Computed values

Task: estimate the rSCAN result for triclinic Cu2HgSiS2TeSe [P1, no. 1] (remark: doubtful: it includes the strain energy of another functional's geometry).
Answer: formation energy per atom -0.36 eV atom⁻¹

Q: What does PBEsol+DMFT give for cubic perovskite SrFeO3 [Pm-3m] (+2% biaxial strain in the (001) plane, other dimensions held)?
A: The largest persistent d-electron local moment in the paramagnet is 3.761 μ_B and the largest instantaneous d-shell magnetic moment is 3.921 μ_B.